DFT results

beta-B$_4$CaO$_7$, O self-interstitial (O$_\text{i}$) by r2SCAN with HSE06 band edges (remark: further charges may be stable) → N$_{unpaired}$ (q = +1) 1, N$_{unpaired}$ (q = 0) 0.00, N$_{unpaired}$ (q = -1) 1, N$_{unpaired}$ (q = -2) 0.00
CsSe$_3$Sn (space group #2), substitutional P on the Se site (P$_\text{Se}$), 2i Wyckoff site with reduced coordinates (0.19, 0.62, 0.61) by r2SCAN+rVV10 with HSE06 band edges → N$_{unpaired}$ (q = +1) 0.00, N$_{unpaired}$ (q = 0) 1, N$_{unpaired}$ (q = -1) 0.00
Mg$_3$N$_4$W (space group #31), W-site vacancy (V$_\text{W}$) by r2SCAN with HSE06 band edges (remark: further charges may be stable) → N$_{unpaired}$ (q = -4) 2, N$_{unpaired}$ (q = -5) 1
InSiS3 (space group C2/m), S vacancy, site 4i at 0.43 0 0.74 by r2SCAN+rVV10 with HSE06 band edges (remark: further charges may be stable) → N$_{unpaired}$ (q = 0) 0.00, N$_{unpaired}$ (q = -1) 1, N$_{unpaired}$ (q = -2) 0.00
CuInGeSe4 (space group I-4), Ge on In's site by r2SCAN+rVV10 with HSE06 band edges → N$_{unpaired}$ (q = +1) 0.00, N$_{unpaired}$ (q = 0) 1, N$_{unpaired}$ (q = -1) 0.00
TiNb3O6 (space group R-3), O vacancy, site 18f at 0.03 0.21 0.67 by r2SCAN with HSE06 band edges → N$_{unpaired}$ (q = +1) 1, N$_{unpaired}$ (q = 0) 0.00
Cu2GaAlSe2S2 (space group C2), Ga vacancy by r2SCAN with HSE06 band edges (remark: further charges may be stable) → N$_{unpaired}$ (q = 0) 1, N$_{unpaired}$ (q = -2) 1, N$_{unpaired}$ (q = -3) 0.00
AsInS$_4$ (space group #82), substitutional Si on the As site (Si$_\text{As}$) by r2SCAN+rVV10 with HSE06 band edges → N$_{unpaired}$ (q = +1) 0.00, N$_{unpaired}$ (q = 0) 1, N$_{unpaired}$ (q = -1) 0.00
InO$_4$V (space group #63), substitutional Ni on the In site (Ni$_\text{In}$) by r2SCAN with HSE06 band edges → N$_{unpaired}$ (q = +1) 0.00, N$_{unpaired}$ (q = 0) 1, N$_{unpaired}$ (q = -1) 2
Cs$_2$F$_6$Hf (space group #164), substitutional Ba on the Cs site (Ba$_\text{Cs}$) by r2SCAN with HSE06 band edges (remark: further charges may be stable) → N$_{unpaired}$ (q = +1) 0.00, N$_{unpaired}$ (q = 0) 1
Ba$_5$Sb$_4$ (space group #64), substitutional Sn on the Sb site (Sn$_\text{Sb}$), on the 8f position with (x, y, z) = (0, 0.11, 0.61) by r2SCAN+rVV10 with HSE06 band edges (remark: further charges may be stable) → N$_{unpaired}$ (q = 0) 1, N$_{unpaired}$ (q = -1) 0.00
CaOSZn (space group #186), O-site vacancy (V$_\text{O}$) by r2SCAN with HSE06 band edges (remark: further charges may be stable) → N$_{unpaired}$ (q = +2) 0.00, N$_{unpaired}$ (q = +1) 1, N$_{unpaired}$ (q = 0) 0.00